DFT results

## bare tungsten(110), tetrakis(dimethylamido)zirconium adsorbed on a full inhibitor layer of aniline (bound by aniline → C6H6N* + ½ H2; 2.0 per nm²), 1.48 nm² cell
transition-state theory on r²SCAN+rVV10 results
remark: not checked against measurements; its electronic state is in doubt; with estimated vibrations
Arrhenius activation energy of molecular desorption (250 °C): 0.91 eV
log10 of the prefactor of molecular desorption in s⁻¹ (250 °C): 19.0
log10 of the rate constant of molecular desorption in s⁻¹ (150 °C): 8.1
log10 of the rate constant of molecular desorption in s⁻¹ (250 °C): 10.2
log10 of the rate constant of molecular desorption in s⁻¹ (350 °C): 11.6

## amorphous HfO2 surface bearing 6.7 OH groups per nm², tetrakis(dimethylamido)hafnium adsorbed on a full inhibitor layer of (dimethylamino)trimethylsilane (bound by SiMe3(NMe2) + H* → SiC3H9* + C2H7N; 2.5 per nm²), 1.19 nm² cell
transition-state theory on HSE06-D3(BJ)//r²SCAN+rVV10 results
remark: not checked against measurements; one patch of a glass that a learned potential made; with estimated vibrations
Arrhenius activation energy of molecular desorption (250 °C): 0.95 eV
log10 of the rate constant of molecular desorption in s⁻¹ (150 °C): 7.8
log10 of the rate constant of molecular desorption in s⁻¹ (250 °C): 10.0
log10 of the rate constant of molecular desorption in s⁻¹ (350 °C): 11.4

## bare ruthenium(0001), dicarbonyl(cyclopentadienyl)(ethyl)ruthenium adsorbed on a full inhibitor layer of bis(dimethylamino)dimethylsilane (bound by SiMe2(NMe2)2 → SiC6H17N2* + ½ H2; 1.9 per nm²), 1.57 nm² cell
transition-state theory on optB88-vdW//r²SCAN+rVV10 results
remark: not checked against measurements; with estimated vibrations
Arrhenius activation energy of molecular desorption (250 °C): 0.66 eV
log10 of the rate constant of molecular desorption in s⁻¹ (150 °C): 10.1
log10 of the rate constant of molecular desorption in s⁻¹ (250 °C): 11.6
log10 of the rate constant of molecular desorption in s⁻¹ (350 °C): 12.6

## β-Si3N4(0001) surface with OH and NH densities of 6.0 and 6.0 nm⁻², respectively, acetylacetone (enol) adsorbed, 1.50 nm² cell
transition-state theory on HSE06-D3(BJ)//r²SCAN+rVV10 results
remark: not checked against measurements; the slab has a lower form
Arrhenius activation energy of molecular desorption (250 °C): 0.66 eV
log10 of the rate constant of molecular desorption in s⁻¹ (150 °C): 9.3
log10 of the rate constant of molecular desorption in s⁻¹ (250 °C): 10.8
log10 of the rate constant of molecular desorption in s⁻¹ (350 °C): 11.8
log10 of the rate constant of molecular desorption in s⁻¹ (450 °C): 12.5

## amorphous SiO2 surface bearing 4.1 OH groups per nm², (cyclopentadienyl)indium adsorbed on a full inhibitor layer of (dimethylamino)trimethylsilane (bound by SiMe3(NMe2) + H* → SiC3H9* + C2H7N; 2.8 per nm²), 1.45 nm² cell
transition-state theory on ωB97M-V//r²SCAN+rVV10 results
remark: not checked against measurements; one patch of a glass that a learned potential made; the slab has a lower form; with estimated vibrations
Arrhenius activation energy of molecular desorption (250 °C): 0.41 eV
log10 of the rate constant of molecular desorption in s⁻¹ (150 °C): 11.2
log10 of the rate constant of molecular desorption in s⁻¹ (250 °C): 12.2
log10 of the rate constant of molecular desorption in s⁻¹ (350 °C): 12.8

## bare molybdenum(110), bis(acetylacetonato)dioxomolybdenum adsorbed on a full inhibitor layer of bis(dimethylamino)dimethylsilane (bound by SiMe2(NMe2)2 → SiC6H17N2* + ½ H2; 2.0 per nm²), 1.54 nm² cell
transition-state theory on optB88-vdW//r²SCAN+rVV10 results
remark: not checked against measurements; it binds more strongly between the inhibitors; the adsorbed precursor is ionized, so this holds only at about one per cell; with estimated vibrations
Arrhenius activation energy of molecular desorption (250 °C): 1.26 eV
log10 of the rate constant of molecular desorption in s⁻¹ (150 °C): 3.5
log10 of the rate constant of molecular desorption in s⁻¹ (250 °C): 6.4
log10 of the rate constant of molecular desorption in s⁻¹ (350 °C): 8.4

## amorphous Al2O3 surface bearing 7.2 OH groups per nm², MoO2Cl2 adsorbed on a full inhibitor layer of pyrrole (bound by pyrrole + OH* → C4H4N* + H2O; 2.7 per nm²), less one molecule per cell,, 1.11 nm² cell
transition-state theory on r²SCAN+rVV10 results
remark: not checked against measurements; one patch of a glass that a learned potential made; the slab has a lower form; with estimated vibrations
Arrhenius activation energy of molecular desorption (400 °C): 1.10 eV
log10 of the prefactor of molecular desorption in s⁻¹ (400 °C): 17.3
log10 of the rate constant of molecular desorption in s⁻¹ (250 °C): 6.7
log10 of the rate constant of molecular desorption in s⁻¹ (400 °C): 9.1
log10 of the rate constant of molecular desorption in s⁻¹ (550 °C): 10.6

## TiN(100) (clean surface), bis(tert-butylimido)bis(dimethylamido)molybdenum adsorbed, 1.78 nm² cell
transition-state theory on r²SCAN+rVV10 results
remark: not checked against measurements
Arrhenius activation energy of molecular desorption (250 °C): 4.30 eV
log10 of the prefactor of molecular desorption in s⁻¹ (250 °C): 24.7
log10 of the rate constant of molecular desorption in s⁻¹ (150 °C): -26.5
log10 of the rate constant of molecular desorption in s⁻¹ (250 °C): -16.7
log10 of the rate constant of molecular desorption in s⁻¹ (350 °C): -10.1
log10 of the rate constant of molecular desorption in s⁻¹ (450 °C): -5.3

## m-ZrO2(-111) hydroxylated with 4.5 bridging OH nm⁻², MoO2Cl2 adsorbed on a full inhibitor layer of bis(dimethylamino)dimethylsilane (bound by SiMe2(NMe2)2 + H* → SiC4H12N* + C2H7N; 2.3 per nm²), less one molecule per cell,, 1.33 nm² cell
transition-state theory on optB88-vdW//r²SCAN+rVV10 results
remark: not checked against measurements; with estimated vibrations
Arrhenius activation energy of molecular desorption (400 °C): 2.51 eV
log10 of the rate constant of molecular desorption in s⁻¹ (250 °C): -5.5
log10 of the rate constant of molecular desorption in s⁻¹ (400 °C): -0.1
log10 of the rate constant of molecular desorption in s⁻¹ (550 °C): 3.3

## bare Cu(111), (cyclopentadienyl)tris(dimethylamido)hafnium adsorbed on a full inhibitor layer of 1,2,4-triazole (bound by triazole → C2H2N3* + ½ H2; 5.4 per nm²), 1.48 nm² cell
transition-state theory on rev-vdW-DF2//r²SCAN+rVV10 results
remark: not checked against measurements; with estimated vibrations
Arrhenius activation energy of molecular desorption (250 °C): 1.24 eV
log10 of the rate constant of molecular desorption in s⁻¹ (150 °C): 4.7
log10 of the rate constant of molecular desorption in s⁻¹ (250 °C): 7.5
log10 of the rate constant of molecular desorption in s⁻¹ (350 °C): 9.4

## Cu2O(100) with 5.6 bridging OH per 100 Å² (model for the native oxide on copper), bis(dimethylamino)dimethylsilane adsorbed, 1.43 nm² cell
transition-state theory on HSE06-D3(BJ)//r²SCAN+rVV10 results
remark: not checked against measurements
Arrhenius activation energy of molecular desorption (250 °C): 0.99 eV
log10 of the rate constant of molecular desorption in s⁻¹ (150 °C): 7.4
log10 of the rate constant of molecular desorption in s⁻¹ (250 °C): 9.7
log10 of the rate constant of molecular desorption in s⁻¹ (350 °C): 11.2
log10 of the rate constant of molecular desorption in s⁻¹ (450 °C): 12.3

## model native oxide of W: a-WO3, 4.1 OH nm⁻², MoF6 adsorbed, 1.46 nm² cell
transition-state theory on HSE06-D3(BJ)//r²SCAN+rVV10 results
remark: not checked against measurements; one patch of a glass that a learned potential made
Arrhenius activation energy of molecular desorption (250 °C): 0.33 eV
log10 of the rate constant of molecular desorption in s⁻¹ (150 °C): 11.3
log10 of the rate constant of molecular desorption in s⁻¹ (250 °C): 12.1
log10 of the rate constant of molecular desorption in s⁻¹ (350 °C): 12.6
log10 of the rate constant of molecular desorption in s⁻¹ (450 °C): 12.9

## amorphous TiO2 with 4.1 OH per nm², HfCl4 adsorbed on a full inhibitor layer of acetylacetone (enol) (bound by Hacac + OH* → C5H7O2* + H2O; 2.0 per nm²), less one molecule per cell,, 1.46 nm² cell
transition-state theory on rev-vdW-DF2//r²SCAN+rVV10 results
remark: not checked against measurements; a better pose may have been missed; one patch of a glass that a learned potential made; with estimated vibrations
Arrhenius activation energy of molecular desorption (250 °C): 1.35 eV
log10 of the rate constant of molecular desorption in s⁻¹ (150 °C): 1.9
log10 of the rate constant of molecular desorption in s⁻¹ (250 °C): 5.0
log10 of the rate constant of molecular desorption in s⁻¹ (350 °C): 7.1